Calculated properties

- Pd3NiGe8 in C2: r2SCAN density of states within about 0.4 eV of the Fermi level 0.344 states/eV per atom
- Sc2PdAg in P4/mmm, (110) surface, 9.4 Å film: vdW-DF3-opt2 (remark: doubtful: it includes the strain energy of another functional's geometry) surface energy 1.34 J/m2
- Ge₅Si in P1̄, aluminum substitutional on germanium (site 5 of 5), 1/20 substitution: LDA substitution energy 0.44 eV
- ordered Mg₂Si₀.₂₅Ge₀.₇₅ in Pm3̄m, neutral germanium-site vacancy, calculated in a cell of 24 atoms: r2SCAN (remark: doubtful: the moment doesn't fit the electron count, so bands are partly filled on this k-mesh) calculated gap between filled and empty levels 0.000 eV